formula; space group; functional; remark; result; measured
HfTa5C6; #164; PET-OMAD-S (machine-learned potential); -; "elastic tensor component C44 214.4 GPa; ν_VRH 0.264; polycrystalline P-wave velocity 5.975 km s⁻¹; polycrystalline shear wave velocity 3.382 km s⁻¹; Θ_D (elastic) 501.7 K"; -
Sr4Bi2O; #139; MACE-MPA-0 (machine-learned potential); -; "elastic tensor component C44 20.77 GPa; ν_VRH 0.236; polycrystalline P-wave velocity 3.580 km s⁻¹; polycrystalline shear wave velocity 2.105 km s⁻¹; Θ_D (elastic) 218.8 K"; -
LaLi2; #191; PET-MAD-S 1.6 (machine-learned potential); -; "elastic tensor component C44 8.82 GPa; ν_VRH 0.279; polycrystalline P-wave velocity 3.133 km s⁻¹; polycrystalline shear wave velocity 1.734 km s⁻¹; Θ_D (elastic) 192.8 K"; -
SnSi2; P-3m1; PET-MAD-S 1.6 (machine-learned potential); -; elastic tensor component C44 31.32 GPa; -
ScInGa2O6; #146; MACE-MPA-0 (machine-learned potential); -; "elastic tensor component C44 69.91 GPa; ν_VRH 0.319; polycrystalline P-wave velocity 6.845 km s⁻¹; polycrystalline shear wave velocity 3.531 km s⁻¹; Θ_D (elastic) 525.1 K"; -
LuSi2TaO8; #119; MACE-MPA-0 (machine-learned potential); -; "elastic tensor component C44 89.52 GPa; ν_VRH 0.295; polycrystalline P-wave velocity 7.090 km s⁻¹; polycrystalline shear wave velocity 3.822 km s⁻¹; Θ_D (elastic) 569.9 K"; -
Sc3PO7; #160; MACE-MPA-0 (machine-learned potential); -; "elastic tensor component C44 48.45 GPa; ν_VRH 0.362; polycrystalline P-wave velocity 7.121 km s⁻¹; polycrystalline shear wave velocity 3.308 km s⁻¹; Θ_D (elastic) 465.9 K"; -
MgY4ScIr2; R-3m; PET-OMat-S (machine-learned potential); -; "elastic tensor component C44 23.09 GPa; ν_VRH 0.363; polycrystalline P-wave velocity 3.805 km s⁻¹; polycrystalline shear wave velocity 1.765 km s⁻¹; Θ_D (elastic) 209.0 K"; -
ordered Cs0.5K0.5Cl0.5I0.5; #160; PET-MAD-S 1.6 (machine-learned potential); -; "elastic tensor component C44 11.28 GPa; ν_VRH 0.283; polycrystalline P-wave velocity 2.641 km s⁻¹; polycrystalline shear wave velocity 1.453 km s⁻¹; Θ_D (elastic) 137.6 K"; -
CdZnO2; P3m1; SevenNet-l3i5 (machine-learned potential); -; "elastic tensor component C44 21.32 GPa; ν_VRH 0.391; polycrystalline P-wave velocity 4.927 km s⁻¹; polycrystalline shear wave velocity 2.083 km s⁻¹; Θ_D (elastic) 286.5 K"; -
Ga5AlPAs5; P3m1; GFN1-xTB (tight binding); -; elastic tensor component C44 21.40 GPa; -
Fe2Co4GePb; #123; PET-OMat-S (machine-learned potential); -; elastic tensor component C44 74.69 GPa; -
Zr2CN; #123; PET-OMat-S (machine-learned potential); -; elastic tensor component C44 145.7 GPa; -
Tl3SbO3; #160; PBEsol; -; elastic tensor component C44 -1.40 GPa; -
2H-GaSb; -; MACE-MPA-0 (machine-learned potential); -; "elastic tensor component C44 23.15 GPa; ν_VRH 0.273; Vickers hardness predicted by an empirical model 4.003 GPa; polycrystalline P-wave velocity 3.986 km s⁻¹; polycrystalline shear wave velocity 2.226 km s⁻¹; Θ_D (elastic) 238.2 K"; "GaSb (F-43m): longitudinal speed of sound 4.3 km/s, transverse speed of sound 2.52 km/s, Debye temperature 265 K (bulk value); GaSb (sphalerite, F-43m): Poisson's ratio 0.3, Knoop hardness 4.48 GPa (varies by 0.27 GPa with indenter orientation)"
RuNi3Si8; #166; MACE-MPA-0 (machine-learned potential); -; "elastic tensor component C44 40.26 GPa; ν_VRH 0.395; polycrystalline P-wave velocity 6.408 km s⁻¹; polycrystalline shear wave velocity 2.670 km s⁻¹; Θ_D (elastic) 374.2 K"; -
NbSi3C2Ge2; P3m1; PET-MAD-S 1.6 (machine-learned potential); -; "elastic tensor component C44 32.43 GPa; ν_VRH 0.331; polycrystalline P-wave velocity 6.356 km s⁻¹; polycrystalline shear wave velocity 3.194 km s⁻¹; Θ_D (elastic) 421.8 K"; -
Zn3SeTe2; I-4m2; MACE-MPA-0 (machine-learned potential); -; "elastic tensor component C44 29.76 GPa; ν_VRH 0.305; polycrystalline P-wave velocity 3.805 km s⁻¹; polycrystalline shear wave velocity 2.014 km s⁻¹; Θ_D (elastic) 221.3 K"; -
Fe2IrNi2; #166; MACE-MPA-0 (machine-learned potential); not the ground state; elastic tensor component C44 64.07 GPa; -
fcc Au; -; rVV10; -; elastic tensor component C44 23.50 GPa; C44 42 GPa (fcc, 298 K)
BiSe3; P4/mmm; PET-OMAD-S (machine-learned potential); -; "elastic tensor component C44 7.75 GPa; ν_VRH 0.380; polycrystalline P-wave velocity 3.551 km s⁻¹; polycrystalline shear wave velocity 1.563 km s⁻¹; Θ_D (elastic) 179.8 K"; -
ZrNb5CN5; #156; PET-OMat-S (machine-learned potential); -; "elastic tensor component C44 137.4 GPa; ν_VRH 0.278; polycrystalline P-wave velocity 7.995 km s⁻¹; polycrystalline shear wave velocity 4.435 km s⁻¹; Θ_D (elastic) 657.4 K"; -
KNaSn7; #156; PET-OMat-S (machine-learned potential); -; elastic tensor component C44 4.76 GPa; -
ordered ZrGeSe0.5S0.5; #99; PET-OMAD-S (machine-learned potential); -; elastic tensor component C44 65.00 GPa; -